Calculated properties

compound & functional & p-type limit of EF − EV [eV] & EC − EF at the n-type dopability limit [eV] \\
\hline
orthorhombic silicon diarsenide & r2SCAN+rVV10 with HSE06 band edges & -0.18 & -0.45 \\